| Formula | Symmetry | System | Theory | Result |
|---|---|---|---|---|
| monoclinic PtTaSe$_2$Te$_2$ | Pm, No. 6 | - | LDA | mean density of states in a window of roughly ±0.2 eV centred on E$_F$ 0.589 states/eV per atom |
| orthorhombic Ni$_3$Fe$_4$ | Immm, No. 71 | -1.2% (001) biaxial strain | PBEsol | mean density of states in a window of roughly ±0.2 eV centred on E$_F$ 0.743 states/eV per atom; spin polarization around the Fermi energy -33.71 %; maximum spin magnetic moment on a single atom 2.514 μ_B; E(ε) − E(0) 4.523 meV per atom; mean biaxial stress (tension positive) -5.340 GPa |
| CrS2 | P-3m1 | - | LDA | mean density of states in a window of roughly ±0.2 eV centred on E$_F$ 0.744 states/eV per atom; mean magnitude of the group velocity on the Fermi surface 2.419 10⁵ m/s; spin polarization around the Fermi energy 82.97 %; maximum spin magnetic moment on a single atom 2.057 μ_B |
| hexagonal WTaTe$_4$ | P-6m2, No. 187 | - | LDA | mean density of states in a window of roughly ±0.2 eV centred on E$_F$ 0.571 states/eV per atom |
| tetragonal CoRuSi$_2$ | P4/mmm, No. 123 | +1.5% (001) biaxial strain | PBEsol | mean density of states in a window of roughly ±0.2 eV centred on E$_F$ 0.463 states/eV per atom; E(ε) − E(0) 7.692 meV per atom; mean biaxial stress (tension positive) 7.153 GPa |
| monoclinic IrOsTe$_4$ | P2/m, No. 10 | - | rVV10 | mean density of states in a window of roughly ±0.2 eV centred on E$_F$ 0.879 states/eV per atom |
| orthorhombic GaCuCoSb | Pmc2$_1$, No. 26 | +2% (001) biaxial strain | PBEsol | mean density of states in a window of roughly ±0.2 eV centred on E$_F$ 0.361 states/eV per atom; E(ε) − E(0) 3.743 meV per atom; mean biaxial stress (tension positive) 1.702 GPa |
| Hf$_2$Te$_3$S$_3$ | - | 2D sheet, both in-plane lattice constants changed by +3% | LDA | mean density of states in a window of roughly ±0.2 eV centred on E$_F$ 0.202 states/eV per atom |